Computed values

GeSi7 (R3, #146)
functional: DFT (PBE)
near-Fermi-level density of states (DOS, window half-width ≈ 0.2 eV): 0.114 states/eV per atom

CoFe (Imma, #74), -0.8% equibiaxial strain in (001)
functional: DFT (PBEsol)
near-Fermi-level density of states (DOS, window half-width ≈ 0.2 eV): 0.705 states/eV per atom
mean Fermi velocity ⟨v_F⟩: 3.756 10⁵ m/s
degree of spin polarisation around E_F: -57.99 %
maximum site-projected spin moment: 2.581 μB
E(ε) − E(0): 2.103 meV atom⁻¹
average in-plane normal stress (+ tensile, − compressive): -3.828 GPa
lab value: unstrained CoFe (Pm-3m): ordered moment = 2.9 μB (for Fe, ordered alloy, neutron diffraction and magnetometer)